Crystal & Symmetry & Case & Functional & Result \\
\hline
AgSbAsO$_6$ & C2/c & 121Sb Mössbauer spectroscopy & r2SCAN & isomer shift at Sb nuclei (InSb standard) 7.71 mm/s; quadrupolar coupling constant at the Sb nucleus -4.05 mm/s; electric field gradient (EFG) V$_{zz}$ at antimony nuclei 9.25 ×10²¹ V/m²; Sb-site field-gradient asymmetry parameter 0.90 \\
PaHCl & R$\bar{3}$m & - & HSE06 & calculated E$_g$ 0.00 eV \\
Sr2UAmO6 & P21/c & - & r²SCAN+U & net magnetization 0.70 μB per atom \\
CaSn$_3$I$_8$ & R$\bar{3}$m & - & r²SCAN+rVV10 & volume per atom 40.6 Å^3/atom \\
FeRhPdCu & F-43m & - & r2SCAN & plasma energy 5.04 eV; root-mean-square Fermi velocity 6.68 ×10⁵ m/s; ρ·λ 14.5 ×10⁻¹⁶ Ω m²; spin polarisation of the current 55 % \\
Cd$_2$GeSiP$_4$ & I$\bar{4}$ & - & r²SCAN+SOC & valence-band spin splitting 0.00 meV; spin splitting of the conduction band 0.00 meV; coefficient α of the linear-in-k spin splitting in the conduction band 0.08 eV Å \\
Mg2CdZnO4 & I-42m & - & r2SCAN & electron eff. mass (ab plane) 0.28 m_0; electron effective mass m$_e$* along the c direction 0.30 m_0 \\
RbHgCl2F & P21/m & - & r²SCAN+rVV10 & electron mass parallel to the b-axis 0.50 m_0; electron effective mass along an axis tilted 16 degrees from [101] 0.53 m_0; electron effective mass along an axis tilted 9 degrees from [10$\bar{1}$] 0.73 m_0 \\